First-principles data

tetragonal Al₂TeSe₄ in I4/m by r2SCAN → V/N 26.9 A^3/atom
monoclinic RuCuAl₆ in P2/m, neutral v_Ru, 32-atom host supercell by N12 → mean density of states in a window of roughly ±0.4 eV centred on EF 0.420 states/eV per atom
tetragonal Co₂AuTe₄ in I4₁/amd, neutral Hᵢ, 28-atom host supercell by HSE06 → mean density of states in a window of roughly ±0.4 eV centred on EF 0.222 states/eV per atom
triclinic Hf₃ZrO in P1, N_O (next to 5 Hf and 1 Zr), on 1 of 6 sublattice sites by PBEsol → mean density of states in a window of roughly ±0.4 eV centred on EF 0.635 states/eV per atom